Simulation summary

GeSi13C2 in Cm, neutral Si vacancy (site 3 of 10), 32-atom cell by DFT-r2SCAN => average outward displacement of the defect's nearest neighbors -0.439 Å, largest host-atom relaxation distance 0.952 Å
tetragonal Co4NiSi5 in P4/m, No. 83, neutral Ni-on-Co antisite defect (Ni_Co), 30 atoms per supercell by DFT-r2SCAN (remark: doubtful: the cell may not be fully relaxed) => average outward displacement of the defect's nearest neighbors 0.020 Å, largest host-atom relaxation distance 0.154 Å
monoclinic LiCO2 in P2_1/c, No. 14, neutral vacancy on the O sublattice (V_O) (site 2 of 2), 32 atoms per supercell by DFT-PBEsol => average outward displacement of the defect's nearest neighbors -0.279 Å, largest host-atom relaxation distance 0.282 Å
tetragonal Pb6SSe3Te2 in P4mm, No. 99, neutral Se-on-Te antisite defect (Se_Te) (site 1 of 2), 24 atoms per supercell by DFT-HSE06 => average outward displacement of the defect's nearest neighbors -0.049 Å, largest host-atom relaxation distance 0.212 Å
orthorhombic Pb8SSe6Te in Cmmm, No. 65, neutral vacancy on the Se sublattice (V_Se) (site 2 of 2), 32 atoms per supercell by DFT-r2SCAN => average outward displacement of the defect's nearest neighbors -0.073 Å, largest host-atom relaxation distance 0.248 Å
Hf3Zr2S6Se4 in P3m1, neutral Hf vacancy (next to 6 S), 45-atom cell by r2SCAN+D3(BJ) => average outward displacement of the defect's nearest neighbors -0.209 Å, largest host-atom relaxation distance 0.897 Å
monoclinic Y2Sc3InN6 in C2, No. 5, neutral vacancy on the Sc sublattice (V_Sc) (site 2 of 3), 36 atoms per supercell by DFT-r2SCAN => average outward displacement of the defect's nearest neighbors 0.191 Å, largest host-atom relaxation distance 0.226 Å
trigonal Ba2SrAg6 in P-31m, No. 162, neutral vacancy on the Ag sublattice (V_Ag), 27 atoms per supercell by DFT-r2SCAN => average outward displacement of the defect's nearest neighbors 0.007 Å, largest host-atom relaxation distance 0.086 Å
triclinic Nb3Se5 in P1, No. 1, neutral vacancy on the Nb sublattice (V_Nb) (site 5 of 6), 48 atoms per supercell by DFT-r2SCAN => average outward displacement of the defect's nearest neighbors 0.005 Å, largest host-atom relaxation distance 0.167 Å
monoclinic rubidium hexatitanate (Rb2Ti6O13) in C2/m, No. 12, neutral vacancy on the Ti sublattice (V_Ti) (site 2 of 3), 42 atoms per supercell by DFT-r2SCAN => average outward displacement of the defect's nearest neighbors 0.042 Å, largest host-atom relaxation distance 0.763 Å
rhombohedral NaAlPb2O6 in R3, No. 146, neutral vacancy on the Pb sublattice (V_Pb) (site 1 of 2), 40 atoms per supercell by DFT-r2SCAN => average outward displacement of the defect's nearest neighbors 0.197 Å, largest host-atom relaxation distance 0.321 Å
tetragonal Ti4CuAl in P4/mmm, No. 123, neutral Cu-on-Ti antisite defect (Cu_Ti) (next to 4 Al and 8 Ti), 24 atoms per supercell by DFT-r2SCAN => average outward displacement of the defect's nearest neighbors -0.052 Å, largest host-atom relaxation distance 0.105 Å
monoclinic CrPO4F in C2/c, No. 15, neutral Cr-on-P antisite defect (Cr_P), 28 atoms per supercell by DFT-r2SCAN => average outward displacement of the defect's nearest neighbors 0.096 Å, largest host-atom relaxation distance 0.177 Å
monoclinic Ga3Al2P2Sb3 in Cm, No. 8, neutral Ga-on-Al antisite defect (Ga_Al) (next to 3 P and 1 Sb), 30 atoms per supercell by DFT-r2SCAN => average outward displacement of the defect's nearest neighbors 0.002 Å, largest host-atom relaxation distance 0.008 Å
tetragonal Ca2MgAu4Ga3 in P-4m2, No. 115, neutral vacancy on the Au sublattice (V_Au) (site 3 of 3), 30 atoms per supercell by DFT-r2SCAN => average outward displacement of the defect's nearest neighbors -0.134 Å, largest host-atom relaxation distance 0.338 Å
Mn2PtNi9 in Cmmm, neutral Pt-on-Ni antisite (site 4 of 4), 24-atom cell by DFT-r2SCAN => average outward displacement of the defect's nearest neighbors 0.046 Å, largest host-atom relaxation distance 0.069 Å